Calculated properties

Task: estimate the optB88-vdW//rev-vdW-DF2 result for the reaction NiCp(NO)(g) + 3/2 chd(g) → Ni(s) + 3/2 C6H6(g) + CpH(g) + 1/2 N2(g) + H2O(g) (chd: 1,3-cyclohexadiene) (remark: this method missed its lab check, putting depositions too far uphill).
Answer: electronic energy of reaction -2.72 eV, Gibbs free energy change at 200 °C for gaseous reactants and products each at 1 bar -3.79 eV, Gibbs free energy change at 300 °C for gaseous reactants and products each at 1 bar -3.99 eV and Gibbs free energy change at 400 °C for gaseous reactants and products each at 1 bar -4.20 eV

Q: What does optB88-vdW//rev-vdW-DF2 give for the reaction ZrBr4(g) + 13/6 [AlI3]2(g) + 13/2 H2(g) → ZrAl3(s) + 4/3 AlBr3(g) + 13 HI(g) (remark: this method missed its lab check, putting depositions too far uphill)?
A: The electronic energy of reaction is 14.54 eV, the Gibbs free energy change at 200 °C for gaseous reactants and products each at 1 bar is 10.79 eV, the Gibbs free energy change at 300 °C for gaseous reactants and products each at 1 bar is 10.11 eV and the Gibbs free energy change at 400 °C for gaseous reactants and products each at 1 bar is 9.44 eV.

Task: estimate the rev-vdW-DF2 result for the reaction Ti(N(CH3)2)3Cp(g) + 2 H2(g) + 2 SiH4(g) → TiSi2(s) + 3 HCN(g) + 8 CH4(g) (remark: this method missed its lab check, putting depositions too far uphill).
Answer: electronic energy of reaction -1.81 eV, Gibbs free energy change at 200 °C for gaseous reactants and products each at 1 bar -5.82 eV, Gibbs free energy change at 300 °C for gaseous reactants and products each at 1 bar -6.71 eV and Gibbs free energy change at 400 °C for gaseous reactants and products each at 1 bar -7.58 eV

Task: estimate the r2SCAN+rVV10//rev-vdW-DF2 result for the reaction Co(CH2CHCH2)(CO)3(g) + 2 SiH3N(CH3)2(g) → CoSi2(s) + CH3CHCH2(g) + 2 CH3NCH2(g) + 3 CO(g) + 7/2 H2(g) (remark: this method missed its lab check, putting depositions too far uphill).
Answer: electronic energy of reaction 3.60 eV, Gibbs free energy change at 200 °C for gaseous reactants and products each at 1 bar -1.02 eV, Gibbs free energy change at 300 °C for gaseous reactants and products each at 1 bar -1.86 eV and Gibbs free energy change at 400 °C for gaseous reactants and products each at 1 bar -2.70 eV

Q: What does rev-vdW-DF2 give for the reaction RuCp2(g) + 3 Al(C2H5)3(g) → RuAl(s) + 2 AlCp(g) + 6 C2H4(g) + 3 C2H6(g) + 3/2 H2(g) (remark: this method missed its lab check, putting depositions too far uphill)?
A: The electronic energy of reaction is 3.29 eV, the Gibbs free energy change at 200 °C for gaseous reactants and products each at 1 bar is -2.64 eV, the Gibbs free energy change at 300 °C for gaseous reactants and products each at 1 bar is -3.74 eV and the Gibbs free energy change at 400 °C for gaseous reactants and products each at 1 bar is -4.82 eV.

Task: estimate the r2SCAN+rVV10//rev-vdW-DF2 result for the reaction MoCl5(g) + H2(g) + NH3(g) → MoN(s) + 5 HCl(g) (remark: this method missed its lab check, putting depositions too far uphill).
Answer: electronic energy of reaction 0.59 eV, Gibbs free energy change at 200 °C for gaseous reactants and products each at 1 bar -0.84 eV, Gibbs free energy change at 300 °C for gaseous reactants and products each at 1 bar -1.07 eV and Gibbs free energy change at 400 °C for gaseous reactants and products each at 1 bar -1.31 eV

Q: What does optB88-vdW//rev-vdW-DF2 give for the reaction 5 MoH2Cp2(g) + 3 SiCl4(g) + 28/3 H2(g) → Mo5Si3(s) + 50/3 CH3CCH(g) + 12 HCl(g) (remark: this method missed its lab check, putting depositions too far uphill)?
A: The electronic energy of reaction is 27.36 eV, the Gibbs free energy change at 200 °C for gaseous reactants and products each at 1 bar is 15.92 eV, the Gibbs free energy change at 300 °C for gaseous reactants and products each at 1 bar is 13.49 eV and the Gibbs free energy change at 400 °C for gaseous reactants and products each at 1 bar is 11.08 eV.

Task: estimate the rev-vdW-DF2 result for the reaction Ru(C6H6)(chd)(g) + 8 O3(g) → Ru(s) + 12 CO2(g) + 7 H2(g) (chd: 1,3-cyclohexadiene) (remark: this method missed its lab check, putting depositions too far uphill).
Answer: electronic energy of reaction -58.67 eV, Gibbs free energy change at 200 °C for gaseous reactants and products each at 1 bar -65.62 eV, Gibbs free energy change at 300 °C for gaseous reactants and products each at 1 bar -66.89 eV and Gibbs free energy change at 400 °C for gaseous reactants and products each at 1 bar -68.16 eV

Task: estimate the rev-vdW-DF2 result for the reaction CoSi(s) + CoCp2(g) → Co2Si(s) + 15/2 C(s) + 5/2 CH4(g) (remark: this method missed its lab check, putting depositions too far uphill).
Answer: electronic energy of reaction -5.13 eV, Gibbs free energy change at 200 °C for gaseous reactants and products each at 1 bar -5.80 eV, Gibbs free energy change at 300 °C for gaseous reactants and products each at 1 bar -5.93 eV and Gibbs free energy change at 400 °C for gaseous reactants and products each at 1 bar -6.04 eV

Q: What does rev-vdW-DF2 give for the reaction Co(iPr-amd)2(g) + SiH3CH3(g) → CoSi(s) + 4 CH3CCH(g) + 2 CH3CN(g) + 1/2 C2H4(g) + 8 H2(g) + N2(g) (iPr-amd: N,N'-diisopropylacetamidinate) (remark: this method missed its lab check, putting depositions too far uphill)?
A: The electronic energy of reaction is 12.11 eV, the Gibbs free energy change at 200 °C for gaseous reactants and products each at 1 bar is 0.61 eV, the Gibbs free energy change at 300 °C for gaseous reactants and products each at 1 bar is -1.35 eV and the Gibbs free energy change at 400 °C for gaseous reactants and products each at 1 bar is -3.33 eV.